Calculated properties

When LiCd2GaS4 (space group Pmn2_1, #31) is calculated with r²SCAN, the scattering efficiency of the strongest Raman line above 50 cm⁻¹ is 110.3 10⁻⁹ per cm and steradian, the scattering efficiency of all the Raman lines above 50 cm⁻¹, longitudinal ones aside is 580.6 10⁻⁹ per cm and steradian, the share of the strongest Raman line in the spectrum's area is 19 % and the highest vibration at Γ, without the longitudinal shift is 370 cm⁻¹.